Computed values

AlN, Ag at the Al position, charge -1, spin 1/2, about C3v symmetry, nucleus: Ag with 4 N at 2.14 to 2.18 Å, part of the defect, 2.14 Å from the atom with the most spin by HSE06 (remark: transition-metal guests' couplings missed their lab check; the orbital term is left out, and may be large) -> axial ¹⁰⁷Ag hyperfine coupling b (A∥ = a + 2b) -28.4 MHz
beta-Si3N4 (space group P63/m), Ag on Si's site, charge -1, spin 1, about Cs symmetry, nucleus: Ag with 4 N at 2.02 to 2.08 Å, part of the defect and with the most spin by PBEsol on HSE06 geometries (remark: transition-metal guests' couplings missed their lab check; the orbital term is left out, and may be large) -> axial ¹⁰⁷Ag hyperfine coupling b (A∥ = a + 2b) -7.37 MHz